Computed values

formula, symmetry, case, functional, "shortest Ag–P separation, defect charge 0 [angstrom]", "off-center distance of the Ag dopant, charge state 0 [angstrom]", "shortest Ag–P separation, defect charge -1 [angstrom]", "off-center distance of the Ag dopant, charge state -1 [angstrom]", "shortest Ag–P separation, defect charge -2 [angstrom]", "off-center distance of the Ag dopant, charge state -2 [angstrom]"
cubic InP, F-43m, In-site Ag (Ag_In), HSE06, 2.47, 0.02, 2.47, 0.01, 2.46, 0.00